{"formula": "SbVO4(001)", "sg": "P2_1/c", "case": "7.7 Å thick film", "xc": "WC", "remark": "not the ground state", "vacuum work function [eV]": 4.95}
{"formula": "ScGa2Al3N6", "sg": "P3m1", "case": "O substituting for N (site 4 of 6), 1 in 18", "xc": "r2SCAN", "theoretical widest band gap in the vicinity of the Fermi level [eV]": 2.800, "theoretical occupied-unoccupied gap [eV]": 0.000}
{"formula": "CoS2Cl2", "sg": "C2/m", "xc": "r2SCAN", "mean atomic volume [Å3/atom]": 20.9}
{"formula": "La2GaSi3", "sg": "Fmmm", "xc": "PET-OMat-S (machine-learned potential)", "enthalpy of formation [eV/atom]": -0.67}
{"formula": "Ir5Pt(010)", "sg": "Cmmm", "case": "17.3 Å thick film", "xc": "vdW-DF-cx", "DOS within ~0.2 eV of E_F [states/eV per atom]": 1.162}
{"formula": "S", "sg": "P3221", "case": "Pb substituting for S, 1 in 54", "xc": "HSE06", "remark": "doubtful: it relaxed to a cell whose proportions differ from the given one's by over 8%", "theoretical widest band gap in the vicinity of the Fermi level [eV]": 3.074, "theoretical occupied-unoccupied gap [eV]": 3.074, "experiment": "undoped S (Fddd): band gap = 2.5 eV"}
{"formula": "Ti3NbMoAl3", "sg": "P4mm", "case": "Ga on the Al site (next to 4 Al, 4 Nb and 4 Ti), 1 in every 12 substituted", "xc": "optB88-vdW", "remark": "doubtful: it includes the strain energy of another functional's geometry", "energy of substitution [eV]": -0.09}
{"formula": "ordered Mg0.5Cd0.25Hg0.25Te", "sg": "P3m1", "xc": "HSE06", "lattice parameter a [Å]": 4.611, "cell length c [Å]": 15.03, "ρ_calc [g/cm³]": 5.234, "mean distance to the closest neighbouring atom [Å]": 2.817, "minimum nearest-neighbour distance [Å]": 2.805}
{"formula": "Mg2LaPt", "sg": "Cmcm", "xc": "PBEsol", "bulk modulus B_0 [GPa]": 66}
{"formula": "SrLaAgSe3(100)", "sg": "P2_1/m", "case": "7.6 Å thick film", "xc": "HSE06", "theoretical smallest direct gap [eV]": 2.016}
{"formula": "Ca3W2N6", "case": "(101) film, about 8 Å thick (on the ordered crystal's own axes), with P for the outermost N", "xc": "r2SCAN", "electron affinity [eV]": 4.24}
{"formula": "Ti2Ag(100)", "sg": "I4/mmm", "case": "7.3 Å thick film", "xc": "LDA", "vacuum work function [eV]": 3.80}
{"formula": "TaNi2Ga(110)", "sg": "Fm-3m", "case": "10.4 Å thick film", "xc": "r2SCAN+rVV10", "DOS within ~0.2 eV of E_F [states/eV per atom]": 0.613}
{"formula": "Hf2ZrS4Se2", "case": "neutral Se vacancy (next to 1 Hf and 2 Zr) in a sheet, 27-atom cell", "xc": "PBEsol", "remark": "doubtful: the moment doesn't fit the electron count, so bands are partly filled on this k-mesh", "theoretical widest band gap in the vicinity of the Fermi level [eV]": 1.025, "theoretical occupied-unoccupied gap [eV]": 0.000}
{"formula": "Cs2CuMnCl6(100)", "sg": "I4/mmm", "case": "3.6 Å thick film", "xc": "HSE06", "magnetic moment per atom [Bohr magnetons per atom]": 0.40}
{"formula": "Sb2S3 (antimony trisulfide)", "sg": "P2_1/m", "case": "two-dimensional (2D) nanosheet, 3-layer slab", "xc": "HSE06+D3(BJ)", "ionisation energy [eV]": 5.41}
{"formula": "Cu2CoCrO4", "sg": "C2/m", "case": "Cl on the O site (next to 3 Co and 1 Cu), 1 in every 16 substituted", "xc": "HSE06", "remark": "doubtful", "total magnetization of the cell [μB]": 1}
{"formula": "Cd8STe7", "sg": "Amm2", "xc": "HSE06", "theoretical widest band gap in the vicinity of the Fermi level [eV]": 1.379, "theoretical occupied-unoccupied gap [eV]": 1.379}
{"formula": "BaPbO3", "sg": "Imma", "case": "neutral Pb-on-Ba antisite, 30-atom cell", "xc": "HSE06", "theoretical widest band gap in the vicinity of the Fermi level [eV]": 0.847, "theoretical occupied-unoccupied gap [eV]": 0.847}
{"formula": "La2PtGa(010)", "sg": "P2_1/m", "case": "8.6 Å thick film", "xc": "r2SCAN", "vacuum work function [eV]": 3.08}
{"formula": "Pd4Au3(010)", "sg": "Immm", "case": "5.9 Å thick film", "xc": "r2SCAN", "DOS within ~0.2 eV of E_F [states/eV per atom]": 1.114}
{"formula": "Sc3AgAl3Ge2", "sg": "P-62m", "xc": "HSE06", "theoretical band gap E_g [eV]": 0.00}
{"formula": "Cu2InSe2S", "sg": "Cc", "case": "(010) surface, 17.6 Å film", "xc": "HSE06", "theoretical band gap E_g [eV]": 0.00}
{"formula": "NbPdSi", "sg": "P-62m", "xc": "r2SCAN", "theoretical band gap E_g [eV]": 0.00}
{"formula": "HfPdCu", "case": "(110)-oriented film, thickness ≈ 7 Å, Zn substituted for the outermost Cu", "xc": "r2SCAN", "vacuum work function [eV]": 4.54}
{"formula": "Sr2SbBr", "sg": "I4_1/amd", "xc": "HSE06", "G_H [GPa]": 16.02, "Young's modulus (Voigt–Reuss–Hill average) [GPa]": 39.41, "elastic stiffness c11 [GPa]": 71.19, "elastic stiffness c12 [GPa]": 15.31, "elastic stiffness c13 [GPa]": 10.84, "elastic stiffness c33 [GPa]": 26.83}
{"formula": "Ca4Ir", "sg": "Pm-3m", "case": "neutral Ir-site vacancy, Ca-rich case, periodic cell with 40 atoms", "xc": "PET-OMAD-S (machine-learned potential)", "formation energy E_f [eV]": -0.48}
{"formula": "Ba2Ga4PSe7", "sg": "C222", "case": "pair in the close arrangement", "xc": "HISS", "remark": "doubtful: it includes the strain energy of another functional's geometry", "energy change ΔE on forming the pair from isolated defects [eV]": 0.017}
{"formula": "Ag2ZnGeSe4", "sg": "I-4", "case": "Sn on the Ge site, 1 in every 5 substituted", "xc": "PBEsol", "energy of substitution [eV]": -0.21}
{"formula": "La3Pt2Cu2Ge4", "sg": "Immm", "xc": "PBEsol", "DOS within ~0.4 eV of E_F [states/eV per atom]": 0.641}
{"formula": "Pt8Zn4SiGe3", "sg": "Cm", "xc": "MACE-MPA-0 (machine-learned potential)", "mean atomic volume [Å3/atom]": 16.6}
{"formula": "AgCuSb", "sg": "P4/nmm", "case": "As substituting for Sb, 1 in 8", "xc": "r2SCAN+SOC", "DOS within ~0.4 eV of E_F [states/eV per atom]": 0.308}